When tetragonal Zn2Os4HfGe (#123) is calculated with HSE06, the lowest Γ-point phonon frequency excluding acoustic modes (imaginary reported as negative) is 72.53 cm^-1.
When trigonal MoLi4Cs2O6 (#164) is calculated with PBEsol, the lowest Γ-point phonon frequency excluding acoustic modes (imaginary reported as negative) is -121.3 cm^-1.
We ran r2SCAN on MgCdZnHgS4 (Pmm2) and found that its lowest Γ-point phonon frequency excluding acoustic modes (imaginary reported as negative) is 30.71 cm^-1.
When orthorhombic In4P2AsSb (#25) is calculated with PET-OMat-S (machine-learned potential), the lowest Γ-point phonon frequency excluding acoustic modes (imaginary reported as negative) is 44.47 cm^-1.
When rhombohedral ScAl3O6 (#148) is calculated with PBEsol (remark: doubtful: two programs disagree under PBEsol), the lowest Γ-point phonon frequency excluding acoustic modes (imaginary reported as negative) is 63.23 cm^-1.
We ran PBEsol on orthorhombic Zn2HgTe3 (#44) and found that its lowest Γ-point phonon frequency excluding acoustic modes (imaginary reported as negative) is 30.83 cm^-1.
When tetragonal Pb2OSe (#129) is calculated with BEEF-vdW, the lowest Γ-point phonon frequency excluding acoustic modes (imaginary reported as negative) is -65.03 cm^-1.
When Ir2PtCu (P4/mmm) is calculated with rVV10, the lowest Γ-point phonon frequency excluding acoustic modes (imaginary reported as negative) is 82.69 cm^-1.
We ran r2SCAN on monoclinic BiLa4SbSe2 (#10) and found that its lowest Γ-point phonon frequency excluding acoustic modes (imaginary reported as negative) is 60.22 cm^-1.
We ran rVV10 on tetragonal PbAgSeBr (#129) and found that its lowest Γ-point phonon frequency excluding acoustic modes (imaginary reported as negative) is -71.53 cm^-1.
We ran PET-OMat-S (machine-learned potential) on H4NiNBr3 (P63) and found that its lowest Γ-point phonon frequency excluding acoustic modes (imaginary reported as negative) is -68.41 cm^-1.
When tetragonal SnInLa4Ge4 (#83) is calculated with PET-OMat-S (machine-learned potential), the lowest Γ-point phonon frequency excluding acoustic modes (imaginary reported as negative) is 50.29 cm^-1.